Sc4OsGa3 in P4/mmm, 189Os Mössbauer spectrum
functional: r2SCAN
quadrupole coupling eQV_zz at the Os site: 7.48 mm/s
EFG tensor eigenvalue V$_{zz}$ for Os: 10.5 ×10²¹ V/m²
asymmetry parameter of the electric field gradient at Os: 0.00

HfTi4In in Cmmm
functional: r2SCAN + spin-orbit coupling
magnetic anisotropy energy density: 0.40 MJ/m³
MAE: 0.070 meV per magnetic atom